Simulation summary

Within r2SCAN, VMoRh2 [Cmmm] is found to have a V-3d N(E_F) per eV per V atom of 1.20, a Mo-4d N(E_F) per eV per Mo atom of 0.85 and a Rh-4d N(E_F) per eV per Rh atom of 0.40.